First-principles data

Task: estimate the rev-vdW-DF2 result for the reaction Ti(cyclo[CCHCHCHCH])* → Ti* + cyclo[CCHCHCHCH]* on Al-terminated γ-TiAl(110) precovered with 15.3 Al per nm² (cell cross-section 1.37 nm^2) (remark: this method puts whole depositions too far uphill; the surface itself rearranges; the layer rearranges into a higher form than its reference, and a lower one may exist).
Answer: reaction energy for separately adsorbed reactants and products 2.12 eV

Task: estimate the LAK on r2SCAN geometries result for GaAlAs$_{2}$ (P-4m2) at a substitutional Cd doping level of 1.4×10²¹/cm³ (12.5% of Ga positions) (atomically ordered alloy, neutral dopants on a regular lattice, r2SCAN cell of the dopant-free crystal, SOC off) (remark: the same calculation in HSE06 missed its lab check).
Answer: BM shift (undoped host, RBA, same hole density p) 0.330 eV, Drude effective mass for an equal density of holes in the rigid bands of the undoped host 0.526 m_0 and rigid-band unscreened plasma energy of the pristine host at equal hole density 1.89 eV

Task: estimate the HSE06 result for interstitial Ag in α-Al2O3 (R-3c) (net spin 1 μB at charge +2 and 0 μB at charge +1) (remark: the same atoms are lower as another defect; such values missed their lab check).
Answer: relaxation energy in charge state +2, from the equilibrium geometry of charge state +1 1.24 eV, Huang–Rhys S of the final charge state +2 after a vertical transition at the geometry of charge state +1 17, effective vibrational energy ħΩ of the charge +2 state along the +2/+1 configuration coordinate 63 meV, relaxation energy in charge state +1, from the equilibrium geometry of charge state +2 1.36 eV, Huang–Rhys S of the final charge state +1 after a vertical transition at the geometry of charge state +2 18 and effective vibrational energy ħΩ of the charge +1 state along the +2/+1 configuration coordinate 65 meV

Task: estimate the ωB97M-V/SMD//B3LYP-D4 result for the aqueous cleavage of the Zn-O bond of Zn(OH)(H2O)2-OIn(OH)2(H2O) (a cluster model of an oxide of In, Ga, Zn or Sn, such as IGZO or ITO) by HF (3 further explicit waters, etchant at 1 mol/L, a path on which the metal first binds the new group) (remark: this method missed its lab check; the metal has fewer neighbors than in many solids, so may react far more easily than its film; the metal may hold too few waters; ωB97M-V's barriers on metals are below measured ones; forms with a further bridge, which can be much lower, were left out).
Answer: free energy of activation ΔG$_{act}$ (25 °C, max. rise from reactants or any prior minimum) 36.3 kJ mol⁻¹ and log10 of the pseudo-first-order Eyring rate constant per bond in s⁻¹ at 25 °C and 1 mol/L etchant 6.4

Q: What does r2SCAN+rVV10 give for the removal of one surface atom as AlF3(g) on AlN(0001), with three F for every four top Al atoms, after replacing 6.0 N per nm² by 3 F each (1.00 nm^2 surface supercell) (remark: not checked against measurements; a rebuilt layer, which a real surface needn't reach; an upper bound; the polar slab has an unscreened field)?
A: The lowest removal energy found among the sites, with any ligands supplied by the surface is 3.37 eV.

Q: What does PBE0-D3(BJ)//ωB97X-D3(BJ) give for the gas-phase dissociative ionization e⁻ + BMe2(hfac) → BMe(hfac) + CH3⁺ + 2 e⁻ (hfac: hexafluoroacetylacetonato) (remark: not checked against measurements)?
A: The E$_{th}$ (thermochemical, 0 K) is 11.56 eV.

Task: estimate the r2SCAN+rVV10 result for Cr:HfO$_{2}$ in the antipolar Pbca phase, 12.5 cation% Cr, with compensating V_O on 3.12% of O sites (zero stress, one Hf$_{28}$Cr$_{4}$O$_{62}$ special quasirandom structure (SQS)) (remark: not checked against measurements).
Answer: relative energy with respect to the ferroelectric Pca2_1 phase -16.0 meV per formula unit

Q: What does r²SCAN give for a Sn vacancy adjacent to F on the O site in α-tin(II) oxide (charge -1, atom: O with 3 Sn at 2.10 to 2.12 Å, 2.4 Å from the defect)?
A: The O Bader charge q (ground state) is -1.28 e and the shift in the QTAIM atomic charge of O from its value in the defect-free crystal is 0.04 e.

Task: estimate the LDA result for a SrTiO$_{3}$–CaTiO$_{3}$ perovskite superlattice with (110) orientation (3 and 1 cation planes in turn, stress-free, space group Pnc2, pseudocubic axes a ≤ b) (remark: the same calculation in PBEsol on the r2SCAN+rVV10 structure missed its lab check).
Answer: ε$_{∞}$,aa 6.26, b-axis optical permittivity 6.26 and ε$_{∞}$ along c 6.06

Task: estimate the B2GP-PLYP-D3(BJ)//ωB97X-D3(BJ) result for the gas-phase dissociative ionization e⁻ + WCl5(SMe) → WCl5 + SMe⁺ (rearranged) + 2 e⁻ (remark: not checked against measurements).
Answer: E$_{th}$ (thermochemical, 0 K) 9.67 eV

Task: estimate the PBEsol on r2SCAN geometries result for vacancy-assisted Li migration in ruthenium monosilicide (Pm$\bar{3}$m) (substitutional on the Ru site, paired with V_Ru) (remark: not checked against measurements).
Answer: impurity–vacancy binding energy (positive if attractive) 0.11 eV

Task: estimate the RPBE//rev-vdW-DF2 result for Pt(111): H$_{2}$O$_{2}$* → 2 OH* (remark: not checked against measurements).
Answer: reaction energy for separately adsorbed reactants and products -1.28 eV

Task: estimate the r²SCAN result for an O atom (bonded to 3 Ga; 3.63 Å from the defect) (the lower in shift of 2 such) at an O vacancy (charge +2; the missing O was bonded to 3 Ga; nearest metals Ga at 1.7 Å, Ga at 2.1 Å, Ga at 2.8 Å, Ga at 3.1 Å and Ga at 3.6 Å) in amorphous-phase Ga$_{2}$O$_{3}$ (remark: not checked against measurements; a learned potential made the glass; includes a lasting rearrangement of the glass; without the cell's charged background, about 0.2 eV higher per unit of positive charge; with the core hole its sign may differ).
Answer: initial-state O 1s core-level binding energy shift relative to the O average in the defect-free film 0.28 eV and initial-state O 1s core-level binding energy shift relative to the same atom in the defect-free structure 0.62 eV

Q: What does harmonic transition-state theory on rev-vdW-DF2 give for C–H bond cleavage in EtCpH* to give (EtCp)* and H* over Rh(100) (EtCpH: 1-ethylcyclopentadiene) (remark: this method missed its lab check on barriers)?
A: The log10 of the forward rate coefficient in s⁻¹ at 200 °C is 12.8, the log10 of the forward rate coefficient in s⁻¹ at 300 °C is 12.9, the log10 of the forward rate coefficient in s⁻¹ at 400 °C is 12.9, the log10 of the backward rate constant in site⁻¹ s⁻¹ at 300 °C and unit coverages is 4.4 and the base-10 logarithm of the reactive sticking coefficient at 300 °C is 0.0.

Task: estimate the rev-vdW-DF2 result for the band of the In-O stretch of OH bonded to Al and In (mixed with the bend of OH bonded to Al and In; the higher in wavenumber of 2 such; one mode per cell) at the reacting site before the step O-H* + O-AlMe2* → (O)2AlMe* + CH4 (earlier: AlMe3 monomer binds at O-H and loses Me as CH4) on amorphous InGaZnO$_{4}$ with 6.9 OH/nm² (supercell cross-section 1.2 nm²) (remark: one small patch, and a learned potential made the glass).
Answer: average bond length for the stretching mode 2.200 Å

Task: estimate the RPBE on r2SCAN geometries result for vacancy-assisted K migration in Ni$_{2}$Al$_{3}$ (P$\bar{3}$m1) (substitutional on the Al site, paired with V_Al) (remark: not checked against measurements; the host rearranges differently round the pair and the lone vacancy).
Answer: impurity–vacancy binding energy (positive if attractive) 3.37 eV

Q: What does LDA + Kubo-Greenwood on PBEsol geometries give for antisite mixing between the sublattices of osmium monosilicide (Pm$\bar{3}$m) (LRO parameter S = 0.75 (S = 1 ordered, S = 0 random), ferromagnetic starting moments, static lattice, direction-averaged, two-current model with spin channels in parallel) (remark: not checked against measurements; the true value may be far higher, owing to localization; run without spin, though such a defect may be magnetic; spin-orbit coupling, which is left out, would probably raise it; the lattice partly rebuilt itself on relaxing; relaxed without spin)?
A: The residual resistivity ρ$_{0}$ is 287 μΩ-cm.

Q: What does r2SCAN on HSE06 geometries give for P on the N site adjacent to F on the N site in wurtzite gallium mononitride (charge +1, spin 1/2, about C1 symmetry, nucleus: Ga with 2 N at 1.92 Å and 1 P at 2.23 Å, with the most spin) (remark: this charge is never the stable one)?
A: The C$_{Q}$(⁶⁹Ga) is 38.7 MHz and the integrated spin magnetization in the atom's Voronoi volume is 0.313 electrons.

Task: estimate the rev-vdW-DF2 result for an ordered monolayer of the aminosilane C12H29NSi (O-H* + R-SiMe2(NMe2) → O-SiMe2R* + HNMe2, R = octyl) on hydroxylated rutile SnO2(110), with 4.7 terminal OH and 4.7 bridging OH per nm² (3.11 molecules/nm², 2 per cell) (remark: sensitive to the slab's thickness).
Answer: count of tail torsion angles in the gauche state 0 per cell, average number of bonds to the surface 1 per molecule and mean molecule–substrate silicon–oxygen bond distance 1.73 Å

Q: What does r²SCAN give for one additional Cl atom incorporated in an amorphous Ti$_{42}$C$_{17}$N$_{41}$ matrix (in one cell, at the most stable site, with nearby atoms Ti 2.38, Ti 2.42, N 2.64, Ti 2.98 Å away) (remark: a learned potential made the glass)?
A: The chlorine vibrational wavenumber in the fixed host (lowest of three modes) is 165 cm⁻¹, the Cl vibrational frequency (host atoms fixed, middle of three modes) is 227 cm⁻¹ and the vibration frequency of the stiffest of the three chlorine modes in a static host is 315 cm⁻¹.

Task: estimate the LAK on r2SCAN geometries result for a Zn atom (bonded to 4 O; 1.93 Å from the defect) at an O vacancy (charge 0; the missing O was bonded to 1 In and 2 Zn; nearest metals Zn at 1.9 Å, Zn at 2.0 Å, Ga at 2.7 Å, In at 2.7 Å and Zn at 3.5 Å) in amorphous oxide with a metal composition of In:Ga:Zn = 1:1:2 (remark: such values missed their lab check; a learned potential made the glass).
Answer: zinc-67 quadrupolar coupling C_Q 24.9 MHz

Q: What does G0W0@ωB97X-D3(BJ)//ωB97X-D3(BJ) give for gaseous Hf(OMe)4(py) (name: tetramethoxo(pyridine)hafnium) (remark: not checked against measurements)?
A: The vertical ionization energy from occupied level 25 (counted from the HOMO, degenerate levels as one) is 29.6 eV.

Q: What does rev-vdW-DF2 give for the band of the bend of OH bonded to three La (mixed with the bend of OH bonded to Hf and two La; the 3rd highest in wavenumber of 3 such; 6 modes per cell) at the reacting site after the step O-H* + HfCl4 → O-HfCl3* + HCl on (0001)-oriented hexagonal La$_{2}$O$_{3}$ with a hydroxylated surface (OH coverage: 10.0 nm⁻²) (supercell cross-section 1.2 nm²) (remark: not checked against measurements; one of several forms of this termination; the product may have lower forms; less sure, as it couples to atoms that were held)?
A: The IR band intensity per simulation cell (electric field along the surface normal) is 6.2 km/mol.

Q: What does DD-r2SCAN + one-dimensional multiphonon theory with HSE06 coupling give for an O-on-N antisite defect in disilicon dinitride oxide (Cmc2$_{1}$) (total magnetization (μB): 1 for q = 0, 0 for q = -1, metastable minimum for q = -1) (remark: one charge is never the lowest (negative U); such values missed their lab check badly, and real capture can be far faster)?
A: The electron capture cross-section σ$_{n}$ at 300 K via direct multiphonon emission, defect charge q = 0 before capture is 1.3e-15 cm².

Task: estimate the r2SCAN ΔSCF on r2SCAN+rVV10 geometries result for a C atom (in CO; bonded to O, and to Al of the surface) of the adsorbed product of the step CCTBA → CO* + C11H10Co2O5* (CCTBA dissociates at its Co-C bond) on bare Al(111) surface (surface coverage 0.91 nm⁻²) (remark: not checked against measurements; the product may have lower forms).
Answer: core-level C 1s binding-energy shift (relative to C bonded to O and Co in gaseous CCTBA, a mean over 6 such atoms, after adding the adsorbate-free surface's work function) -3.39 eV, initial-state part of the C 1s shift (relative to C bonded to O and Co in gaseous CCTBA, a mean over 6 such atoms, after adding the adsorbate-free surface's work function) -0.01 eV and final-state (screening) part of the C 1s shift (relative to C bonded to O and Co in gaseous CCTBA, a mean over 6 such atoms, after adding the adsorbate-free surface's work function) -3.38 eV

Q: What does RPBE on rescaled r2SCAN geometries give for an unsupported nanowire of diameter 1.47 nm with its axis along [100], made of titanium disilicide (Cmcm) (42 atoms/cell, cell formula Ti$_{14}$Si$_{28}$) (remark: functionals differ widely on its moments; its moments gain little, and may vanish with more k-points)?
A: The largest local magnetic moment on any atom is 0.12 μB, the min. on-site moment μ$_{min}$ (negative if antiparallel to μ$_{max}$) is -0.01 μB and the signed sum of atomic magnetic moments in the 42-atom cell is 0.24 μB.

Task: estimate the harmonic transition-state theory on RPBE//rev-vdW-DF2 result for the bond-breaking step CH$_{3}$CH$_{2}$OH* → CH$_{2}$CH$_{2}$OH* + hydrogen adatom on molybdenum (110) with a preadsorbed CH$_{2}$CHCH$_{2}$ density of 2.7 nm⁻² (cell cross-section 1.12 nm^2).
Answer: log10 of the backward rate constant in site⁻¹ s⁻¹ at 300 °C and unit coverages 5.5

Task: estimate the RPBE//rev-vdW-DF2 result for the reaction AlBrI* → AlBr* + I* on Al-terminated D023-ZrAl3(110).
Answer: activation energy (E$_{a}$) relative to the adsorbed reactant state 0.13 eV

Q: What does CCSD(T)//ωB97X-D3(BJ) give for the gas-phase dissociation ZnCl2(NCMe) → ZnCl(NCMe) + Cl (NCMe: acetonitrile) (remark: not checked against measurements)?
A: The bond cleavage energy at 0 K is 4.68 eV.

Task: estimate the RPBE result for H at the Σ19 (331)[1$\bar{1}$0] symmetric tilt grain boundary in fcc Cu (GB solute coverage = 0.9 atoms nm⁻²) (remark: the same calculation in r2SCAN missed its lab check).
Answer: ΔE$_{seg}$ of the lowest-energy segregation site vs. the most stable bulk Cu site (negative = favourable) -0.20 eV

Task: estimate the r²SCAN result for diffusion of the Al self-interstitial along the coincidence interface of RuAl(110) with Ti-terminated TiN(111) (surface cell ratio 13:21, misorientation 11.3°, ε1 = 1.7% and ε2 = -1.2% in TiN) (remark: this method missed its lab check; an idealized interface; the defect's lowest form includes an antisite, and might come apart; may depend on the cell's width; a path might leave an antisite behind).
Answer: migration barrier in the easiest direction minus the bulk's, plus the segregation energy -0.75 eV

Task: estimate the HSE06-D3(BJ) on r2SCAN+rVV10 geometries result for one H2O molecule on free-standing graphene with a six-atom hole (one ring) (remark: r2SCAN+rVV10 missed its lab check on the few such cases measured; one such state, which may not be the lowest).
Answer: energy change on dissociative chemisorption from the free gas -7.25 eV